DFT results

SiO<sub>2</sub>/Si(001), Si dangling bond (backed by three Si, a centre of the Pb family) near the interface, 0.9 Å into the Si from interface 1, total charge -1, reaction: Si-H + H in a bond of the channel → bare Si + H2; r2SCAN + transition-state theory with a kT/h prefactor (remark: one path at one site in one model; the bonds that change differ from those named; the reactants have a lower arrangement; the same calculation in HSE06 missed its lab check); log10(k<sub>f</sub>/s⁻¹) with zero-point energy correction at 125 °C: 9.9; log10(k<sub>f</sub>/s⁻¹) with zero-point energy correction at 400 °C: 11.4